Computed values

crystal; case; theory; remark; energy of the heaped or upright form less the flat-lying form [eV]
Sn_3 on NH-terminated TiN(111), NH filling every site of the next N layer; adsorbed without reacting with the surface; DFT-PBEsol; "the same calculation in r2SCAN+rVV10 missed its lab check; an idealized termination"; 0.07
a 4-atom Cu cluster on monolayer 1T-HfS2; unreacted with the surface; DFT-PBEsol; "the same calculation in r2SCAN+rVV10 missed its lab check; the flat form isn't level"; -0.63
Cu_3 cluster adsorbed on Pt(111); adsorbed without reacting with the surface; RPBE; the same calculation in r2SCAN+rVV10 missed its lab check; 1.06
Ag_3 cluster adsorbed on Ru(0001); adsorbed without reacting with the surface; DFT-PBEsol; "the same calculation in r2SCAN+rVV10 missed its lab check; the heaped form may be barely stable, or a saddle"; 1.40